Calculated properties

PBEsol run on Nb2CN in #47, P4/mmm-ordered finished: computed band gap = 0.00 eV